According to SevenNet-l3i5 (machine-learned potential), Nb₃Ta₂N₅ [P-6m2] has a lowest optical phonon at the zone centre (negative if imaginary) of 85.97 cm⁻¹.
At the HSE06 level, TlCuMnN2 [P-4m2] shows a largest spin moment on one atom of 3.126 μB.